Calculated properties

formula	case	method	remark	result
cubic indium(III) oxide	Cr replacing In, C2-symmetric In site, neutral, 3 unpaired electrons, 1e20 defects/cm³	PBEsol (partly with r2SCAN force constants) + T-matrix and Boltzmann transport	the same calculation in r2SCAN missed its lab check; leaves out scattering by the defect's spin or reorientation; sensitive to a small gap between the defect's levels	mean rate of pure mass-difference scattering of phonons by defects at 0.5 THz 0.0050 ns⁻¹; mean rate of pure mass-difference scattering of phonons by defects at 1 THz 0.077 ns⁻¹; mean rate of pure mass-difference scattering of phonons by defects at 1.5 THz 0.38 ns⁻¹; mean rate of pure mass-difference scattering of phonons by defects at 2 THz 1.2 ns⁻¹; mean rate of pure mass-difference scattering of phonons by defects at 3 THz 6.3 ns⁻¹; mean rate of pure mass-difference scattering of phonons by defects at 4 THz 23 ns⁻¹
4H-silicon carbide	Pd replacing C, 4H polytype, hexagonal (h) C site, neutral, 1e20 defects/cm³	HSE06 (partly with r2SCAN force constants) + T-matrix and Boltzmann transport	the same calculation in r2SCAN missed its lab check; from a small supercell, whose images affect the defect strongly	mean rate of pure mass-difference scattering of phonons by defects at 2 THz 1.0 ns⁻¹; mean rate of pure mass-difference scattering of phonons by defects at 3 THz 7.5 ns⁻¹; mean rate of pure mass-difference scattering of phonons by defects at 4 THz 47 ns⁻¹; mean rate of pure mass-difference scattering of phonons by defects at 6 THz 350 ns⁻¹; mean rate of pure mass-difference scattering of phonons by defects at 8 THz 85 ns⁻¹; mean rate of pure mass-difference scattering of phonons by defects at 12 THz 73 ns⁻¹